Calculated properties

compound, case, method, remark, impurity segregation energy at the preferred site with respect to an interstitial position in bulk Ag (negative = exothermic) [eV]
O solute atom at the [1-10]-axis Σ11 symmetric tilt CSL boundary on the (113) plane of fcc Ag, 1 solute atom per 0.70 nm², r2SCAN, this method missed its lab check, -0.47